Calculated properties

C6H6CdINO3 (space group P-1)
functional: r²SCAN+rVV10
electron effective mass at 5° from the b axis: 4.0 m₀
m$_n$* at 13° to the bc-plane normal: 5.8 m₀

TaNb14Mo (space group P4/mmm)
functional: r2SCAN meta-GGA
R(450 nm): 58 %
R(550 nm): 55 %
R(633 nm): 56 %
R(650 nm): 56 %

Mn$_4$WV$_3$ (space group Pmmm, No. 47)
functional: r2SCAN meta-GGA
rigidity modulus: 81.0 GPa
Young's modulus E: 193 GPa
Poisson's ratio ν: 0.19
density: 8.57 g/cc
bulk modulus under hydrostatic loading: 104 GPa
A^U: 0.03

AlCuSrTe$_3$ (space group P2$_1$/m, No. 11)
functional: r²SCAN+rVV10
mean atomic volume: 27 Å³ per atom

Cu$_2$RuSc$_8$ (space group C2/m, No. 12)
functional: r2SCAN meta-GGA
Sc 3d orbital occupancy per atom: 1.9
occupied Sc 3d band center relative to the Fermi level: -1.29 eV
Ru 4d orbital occupancy per atom: 7.6
occupied Ru 4d band center relative to the Fermi level: -2.22 eV
Cu 3d orbital occupancy per atom: 9.6
occupied Cu 3d band center relative to the Fermi level: -3.41 eV

VS$_2$Br$_2$ (space group C2/m, No. 12)
functional: r²SCAN+rVV10
mean atomic volume: 23 Å³ per atom

ZnNiV (space group Pmmn, No. 59)
functional: r2SCAN meta-GGA
vanadium 3d density of states at the Fermi energy per eV per vanadium atom: 0.99
nickel 3d density of states at the Fermi energy per eV per nickel atom: 0.55
zinc 3d density of states at the Fermi energy per eV per zinc atom: 0.006

Sn$_3$CaSr$_6$N$_2$ (space group Cmmm, No. 65)
functional: r2SCAN meta-GGA
shortest Sr–N bond length: 2.44 Å
shortest Ca–N bond length: 2.50 Å
shortest Sn–Sn distance: 3.25 Å
shortest Sr–Sn bond length: 3.49 Å

Pt$_2$RbO$_3$ (space group R-3m, No. 166)
functional: HSE06 hybrid DFT
calculated minimum direct band gap: 2.50 eV
calculated E$_g$^SOC: 1.84 eV
calculated direct gap E$_g$,dir with spin-orbit coupling included: 2.44 eV

Al$_3$FeYb$_2$ (space group R-3m, No. 166)
functional: r2SCAN meta-GGA
real permittivity ε′ at 633 nm: -4.5
imaginary part of the dielectric function at 633 nm: 19

FeCs$_2$Se$_2$ (space group Ibam, No. 72)
functional: r²SCAN+rVV10
effective valence band density of states (300 K): 1.4e+21 cm^-3
energy separation to the next valence band of the same spin: 0.00 eV
separation of the valence-band edges of the two spin channels: 0.37 eV

Au$_3$ScLa$_2$Ge$_4$ (space group P-4m2, No. 115)
functional: r2SCAN meta-GGA
calculated E$_g$^SOC: 0.00 eV

InGeF5 (space group Immm)
functional: r2SCAN meta-GGA
mean atomic volume: 16 Å³ per atom

La$_3$P$_2$S (space group Immm, No. 71)
functional: r²SCAN+rVV10
E$_f$: -2.1 eV per atom

PuNb2O8 (space group C2/m)
functional: r²SCAN+U
mean atomic volume: 13 Å³ per atom

AlTlNa$_2$O$_4$ (space group I-4, No. 82)
functional: r²SCAN shifted to the HSE06 gap
long-wavelength index of refraction: 1.81
optical permittivity ε$_{opt}$: 3.28
n at 589 nm: 1.88
birefringence Δn at long wavelengths: 0.012
optical birefringence at 589 nm: 0.017
V-number: 14

m = 4 monophosphate tungsten bronze W$_2$O$_8$P
functional: r²SCAN+U
tungsten 5d density of states at the Fermi energy per eV per tungsten atom: 0.25
phosphorus 3p density of states at the Fermi energy per eV per phosphorus atom: 0.005
oxygen 2p density of states at the Fermi energy per eV per oxygen atom: 0.024

AlYO$_2$S (space group P4mm, No. 99)
functional: r2SCAN meta-GGA
electron DOS effective mass: 0.53 m₀
N$_c$ at 300 K: 9.7e+18 cm^-3
energy difference between the first and second conduction bands: 0.77 eV
hole effective mass: 1.3 m₀
DOS effective mass m*$_{DOS}$ (holes): 5.9 m₀
effective valence band density of states (300 K): 3.6e+20 cm^-3

InCaN (space group P4/nmm, No. 129)
functional: r2SCAN meta-GGA
remark: metallic, and in good metals electrons carry most of the heat
Pugh's ratio B/G: 1.56
P-wave velocity V$_P$: 5.27 km/s
S-wave velocity V$_S$: 3.10 km/s
mean sound speed: 3.44 km/s
Debye temperature T$_D$: 388 K
theoretical minimum κ$_L$: 0.92 W m⁻¹ K⁻¹

SnFe$_3$Sc$_2$ (space group P6$_3$/mmc, No. 194)
functional: r2SCAN meta-GGA
unscreened Drude plasma frequency ħω_p: 1.39 eV
lowest plasmon energy: 16.16 eV
plasmonic quality factor −ε$_1$/ε$_2$ at 633 nm: 0.13
solar absorptance of an opaque sample: 42 %
visible transmittance T$_{vis}$ at a film thickness of 10 nm: 24 %
energy width ΔE of the hyperbolic window: 0.00 eV

CoMoO3(SeO3)·H2O (space group P-1)
functional: r²SCAN+U
hole effective mass m$_h$* at 10° from [100]: 6.9 m₀
m*$_h$ (5° off [111]): 24 m₀

CoIrGaAl (space group P4mm)
functional: r2SCAN meta-GGA
real permittivity ε′ at 633 nm: 1.9
imaginary part of the dielectric function at 633 nm: 15

BaCsSb (space group P6$_3$/mmc, No. 194)
functional: HSE06 hybrid DFT
calculated energy band gap: 1.0 eV

YRbS$_4$ (space group P4/nbm, No. 125)
functional: r2SCAN meta-GGA
Rb 4p orbital occupancy per atom: 6.0
centre of gravity of the occupied Rb 4p states with respect to the top of the valence band: -11.47 eV
Y 4d orbital occupancy per atom: 1.8
S 3p orbital occupancy per atom: 4.5
centre of gravity of the occupied S 3p states with respect to the top of the valence band: -3.45 eV

Cs2PtBr4Cl2 (space group I4/mmm)
functional: r²SCAN+rVV10
calculated direct gap E$_g$,dir with spin-orbit coupling included: 1.49 eV

CaSe$_2$ (space group C2/c, No. 15)
functional: r²SCAN+rVV10
hull distance: 97 meV atom⁻¹
cohesive energy: 4.00 eV per atom
density: 4.31 g/cc

Pb$_2$VO$_8$Se$_2$Cl (space group P2$_1$, No. 4)
functional: r2SCAN meta-GGA
electron DOS effective mass: 4.4 m₀
N$_c$ at 300 K: 2.3e+20 cm^-3
energy difference between the first and second conduction bands: 0.71 eV
hole effective mass: 4.3 m₀
DOS effective mass m*$_{DOS}$ (holes): 7.3 m₀
effective valence band density of states (300 K): 4.9e+20 cm^-3

C$_{30}$H$_{34}$ (space group P-1, No. 2)
functional: r²SCAN+rVV10
C 2p orbital occupancy per atom: 3.1
centre of gravity of the occupied C 2p states with respect to the top of the valence band: -5.49 eV
H 1s orbital occupancy per atom: 0.7
centre of gravity of the occupied H 1s states with respect to the top of the valence band: -5.47 eV

RuTiHf$_2$ (space group P4/mmm, No. 123)
functional: r2SCAN meta-GGA
hafnium 5d density of states at the Fermi energy per eV per hafnium atom: 0.79
titanium 3d density of states at the Fermi energy per eV per titanium atom: 1.11
ruthenium 4d density of states at the Fermi energy per eV per ruthenium atom: 0.41

C$_6$H$_{14}$F$_2$MoN$_2$O$_4$ (space group C2/c, No. 15)
functional: r²SCAN+rVV10
calculated energy band gap: 3.3 eV

K2MnZr2Te6 (space group C2/m)
functional: r²SCAN+rVV10
m$_h$* along b: 0.39 m₀
effective hole mass parallel to a: 0.62 m₀
effective hole mass along the ab-plane normal: 10 m₀

In$_4$Pd$_2$LaSr (space group Amm2, No. 38)
functional: r2SCAN meta-GGA
shortest Pd–In bond length: 2.80 Å
shortest La–Pd bond length: 3.02 Å
shortest Sr–Pd bond length: 3.03 Å